The (1 0 0) surface of Hg10TcSiSe4S8 (P1) was studied in r2SCAN+rVV10 (remark: perhaps lowered by a distortion), where its surface formation energy equals 0.4 J/m².
The (13-41) surface of Sr4IrO6 (R-3c) was studied in DFT (r2SCAN) (remark: may be polar), where its surface formation energy equals 1.1 J/m².